DFT results

SnPtS₄ (space group #10); GGA-PBEsol; Debye temperature (elastic): 249.3 K
VNi5 (space group C2/m); GGA-PBEsol; Debye temperature (elastic): 519.7 K
ScTaP₂ (space group #166); GGA-PBEsol; Debye temperature (elastic): 443.7 K
ZnSnBi₂ (space group #160); DFT-LDA; Debye temperature (elastic): 153.7 K